We ran rev-vdW-DF2 on RhH(CO) adsorbed on Rh(111) and found that its shortest Rh(adsorbate)–Rh(surface) bond length is 2.49 Å, its shortest C–Rh bond length between adsorbate and surface is 2.02 Å, its shortest H–Rh bond length between adsorbate and surface is 1.84 Å, its r(Rh–O) within the adsorbate is 2.20 Å, its r(C–O) within the adsorbate is 1.24 Å and its r(Rh–H) within the adsorbate is 1.67 Å.